With PBEsol+DMFT, we obtain for Sn$_{2}$Co$_{2}$Ni (#51) a computed E$_{gap}$ of 0.00 eV.
Calculations on Na4MgSi2Se6 (C2) (-3% uniaxial strain along [100]) with LAK yield an electron effective mass of 0.82 m_e.
Calculations on Ir$_{3}$Cr (#221) (shear strain of +1.5% between the [110] and [001] directions) with PET-OMat-S (machine-learned potential) yield an E(ε) − E(0) of 2.519 meV/atom and a shear stress τ of 3.842 GPa.
Calculations on Si$_{4}$CSn$_{3}$ (#25) (-1% (001) biaxial strain) with PET-MAD-S 1.6 (machine-learned potential) yield a V/N of 21.8 Å³ per atom.
Calculations on ZnMg$_{4}$SSe$_{4}$ (#1) (ε = -3% along [001], all other strain components zero) with HSE06 hybrid DFT yield a computed min. direct gap of 3.531 eV, a direction-averaged hole mass m$_{h}$ (harmonic mean) of 0.549 m_e, an E(ε) − E(0) of 6.443 meV/atom and an applied uniaxial stress (σ > 0 for tension) of -2.677 GPa.
With r2SCAN meta-GGA, we obtain for the rubidium potassium indium antimonide Rb2KIn3Sb2 (R-3m) a DOS near E$_{F}$ (about ±0.2 eV) of 0.783 states/eV per atom.
Calculations on AlTeS (#14) (fixed InTeS cell) with GGA-PBEsol yield a DOS near E$_{F}$ (about ±0.4 eV) of 0.209 states/eV per atom.
Calculations on Ni$_{7}$V$_{2}$ (#12) with r2SCAN meta-GGA yield a ΔH$_{f}$ of -0.06 eV atom⁻¹.
Calculations on Co2Ag3Cu3 (Amm2) with DFT-LDA yield a net magnetization of 0.35 μ_B/atom.
Calculations on InGaS$_{2}$ (#166) with PET-MAD-S 1.6 (machine-learned potential) yield a ΔH$_{f}$ of -0.56 eV atom⁻¹.
With HSE06 hybrid DFT, we obtain for Al$_{6}$Sr$_{4}$O$_{12}$Te sodalite an electron effective mass of 0.38 m_e.
With r2SCAN+rVV10, we obtain for C6H3Cl3 (C2/c) (-0.8% biaxial strain in the (001) plane) a direction-averaged hole mass m$_{h}$ (harmonic mean) of 1.812 m_e, an E(ε) − E(0) of 0.190 meV/atom and an average of the two in-plane principal stresses (tension taken as positive) of -0.267 GPa.
With EAM (force field), we obtain for Co$_{2}$TiTa (#47) (atomic ordering with P4/mmm symmetry) a V/N of 14.1 Å³ per atom.
With r2SCAN+D3(BJ), we obtain for SnGeBi$_{4}$Te$_{8}$ (#8) (uniaxial strain ε = +3% along [010]) an E(ε) − E(0) of 4.467 meV/atom and an applied uniaxial stress (σ > 0 for tension) of 1.437 GPa.
Calculations on ZnCuPtSr (#160) with GGA-PBEsol yield a V/N of 20.9 Å³ per atom.
With r2SCAN meta-GGA, we obtain for Ga$_{6}$AuSr (#123) a DOS near E$_{F}$ (about ±0.2 eV) of 0.262 states/eV per atom.
Calculations on vacancy-ordered double perovskite cesium hexachloroplatinate (#225) (ε = +1.6% along [110], all other strain components zero) with PET-MAD-S 1.6 (machine-learned potential) yield an E(ε) − E(0) of 0.453 meV/atom and an applied uniaxial stress (σ > 0 for tension) of 0.298 GPa.
With GGA-PBEsol, we obtain for La2Al2Pb3Ge (P3m1) a DOS near E$_{F}$ (about ±0.2 eV) of 0.551 states/eV per atom.
With r2SCAN+SOC, we obtain for MoTi$_{4}$GeSi$_{2}$ (#44) (remark: doubtful: it includes the strain energy of another functional's geometry) a ΔH$_{f}$ of -0.45 eV atom⁻¹.
With r2SCAN meta-GGA, we obtain for Mn4VFeSi2N2 (I422) (remark: doubtful: it includes the strain energy of another functional's geometry) a ΔH$_{f}$ of -0.33 eV atom⁻¹.
With N12, we obtain for TlKI$_{2}$ (#166) a direction-averaged hole mass m$_{h}$ (harmonic mean) of 1.197 m_e.
Calculations on Ru$_{7}$Ge$_{4}$ (#44) with MACE-MPA-0 (machine-learned potential) yield a V/N of 14.5 Å³ per atom.
With GFN1-xTB (tight binding), we obtain for Al$_{3}$GaAs$_{4}$ (#160) (-3% (0001) biaxial strain) a V/N of 21.4 Å³ per atom.
With PET-OMat-S (machine-learned potential), we obtain for Ni$_{2}$TiSi$_{3}$ (#139) a wavenumber of the lowest-lying optical phonon at the Brillouin zone centre (negative if imaginary) of 94.35 cm⁻¹.